DFT results

compound	space group	system	functional	remark	result
C7H9NO2S	P1, #1	at 1 GPa	HSE06+D3	-	calculated band-gap energy 5.1 eV
Pb4Mg2Se5Te	P-3m1, #164	+1.2% biaxial strain in the (11-20) plane	AK13	-	calculated lowest direct bandgap 1.711 eV
CsRbAg6Se4	Cm	-	r²SCAN	-	E_form -0.5 eV atom⁻¹
Sc2O2Se	Immm, #71	-	r²SCAN	-	E_form -3.3 eV atom⁻¹
LaCoNiAs2	P4/nmm	-	GGA-PBEsol	-	average volume per atom 16 Å³/atom
ordered Cd0.2Zn0.8O	I4/mmm, #139	-	r²SCAN	-	average volume per atom 11 Å³/atom
La2Mn2CSi2	C2/m, #12	-	PET-OMat-S (machine-learned potential)	-	bulk modulus B 95 GPa
RbCaSbI6	P312, #149	-	PET-MAD-S 1.6 (machine-learned potential)	-	G_VRH 2.73 GPa; aggregate Young's modulus Y (VRH) 7.29 GPa; second-order elastic constant C11 17.81 GPa; second-order elastic constant C12 9.79 GPa; second-order elastic constant C13 6.86 GPa; second-order elastic constant C33 5.46 GPa
Pd3S	Cmcm	+1% biaxial strain in the (010) plane	r²SCAN	-	maximum distance from Pd to its first-shell neighbors 2.412 Å; perpendicular strain ε_⊥ along the (010) normal -0.928 %
AuAgPdSn	Ama2, #40	-	r²SCAN	-	reflectance at 589 nm 58.50 %; real refractive index (589 nm) 2.326; k at 589 nm 3.370; k at 193 nm 1.775
Zr2FeIr2CoAl2	P-4m2, #115	-	MACE-MPA-0 (machine-learned potential)	without LO-TO splitting	highest Γ-point phonon frequency 304 cm-1
Hg4SSe2Te	R3m, #160	-	r²SCAN	-	average volume per atom 30 Å³/atom